With r2SCAN meta-GGA, we obtain for the Cu-doped Σ3(110) twist grain boundary in bcc molybdenum (replacing Mo at the most open boundary site, coverage of one solute atom per 0.84 nm²) (remark: this method missed its lab check) an energy of the segregated solute minus that of the solute on a substitutional site in bulk Mo of -0.02 eV.

Calculations on F at the Mo/SiO2 coincidence phase boundary, (110) plane of Mo against the O-terminated (0001) plane of α-quartz SiO2 (Γ = 1/1.19 atoms/nm², 17:6 interface supercell, twisted by 4.7°, SiO2 lattice strained -0.9% and -4.3%) with DFT (PBEsol) (remark: not checked against measurements; an idealized interface, with no sites tried inside the SiO2; the partner has distorted) yield an impurity segregation energy from substitutional solution in bulk molybdenum, energetically most favourable site (negative if bound) of -4.58 eV.

With DFT (PBEsol), we obtain for Re-segregated Mo(110)/Ru(0001) coincidence interface (A = 1.05 nm² per solute, coincidence lattice of 15:16 surface meshes, azimuthal rotation 24.7°, Ru strained by 3% and 0.9%) (remark: not checked against measurements; an idealized interface, with no sites tried inside the Ru) an impurity segregation energy from substitutional solution in bulk molybdenum, energetically most favourable site (negative if bound) of -0.12 eV.

Calculations on S at the coincidence-site interface joining Mo(001) to TiN(001) (most stable interstitial site, solute density one per 0.79 nm², cells matched 8:9 at the surfaces, in-plane twist 45°, TiN strains -0.7% and -0.7%) with r2SCAN meta-GGA (remark: not checked against measurements; an idealized interface, with no sites tried inside the TiN) yield an energy of the segregated solute minus that of the solute on a substitutional site in bulk Mo of -2.17 eV.

With r2SCAN meta-GGA, we obtain for silicon at the coincidence-lattice interface between Mo(110) and bcc Ta(110) (A = 0.63 nm² per solute, coincidence lattice of 9:8 surface meshes, azimuthal rotation 19.5°, Ta strained by 1.1% and 1.1%) (remark: not checked against measurements; an idealized interface, with no sites tried inside the Ta; an atom of the conductor has entered the other material) an impurity segregation energy from substitutional solution in bulk molybdenum, energetically most favourable site (negative if bound) of -0.97 eV.

With r2SCAN meta-GGA, we obtain for P at the coincidence interface of Mo(110) with Ta-terminated WC-type TaN(0001) (substituting on the most compressed Mo site, one solute atom per 1.05 nm², matched at 15:14 surface cells, rotated by 0.4°, TaN strained by 1.4% and -0.7%) (remark: not checked against measurements; an idealized interface, with no sites tried inside the TaN) an energy of the segregated solute minus that of the solute on a substitutional site in bulk Mo of 0.00 eV.